DFT results

compound  system  method  remark  log10 of the site-normalised net rate (s⁻¹) at 150 °C, parallel reactions not considered  log10 of the site-normalised net rate (s⁻¹) at 250 °C, parallel reactions not considered  log10 of the site-normalised net rate (s⁻¹) at 350 °C, parallel reactions not considered  log10 of the site-normalised net rate (s⁻¹) at 450 °C, parallel reactions not considered
β-Si3N4(0001) with 6.0 OH and 6.0 NH per nm²  reaction O-H* + Hf(MeCp)2Me(OMe) → O-Hf(MeCp)2Me* + MeOH (Hf(MeCp)2Me(OMe) = methoxo(methyl)bis(methylcyclopentadienyl)hafnium), 1.50 nm² cell, gas at 10 Pa  transition-state theory on HSE06-D3(BJ)//r2SCAN+rVV10  r2SCAN+rVV10 missed its lab check on sticking probabilities; the slab has a lower form  -1.1  -1.8  -2.3  -2.6